{"formula": "CaCu2Sb2O4Se2", "sg": "C2/m, No. 12", "case": "bismuth incorporated on the antimony sublattice, substituted fraction x = 1/8", "xc": "rMS-RPBEl", "remark": "doubtful: it includes the strain energy of another functional's geometry", "substitution energy E_sub [eV]": 0.40}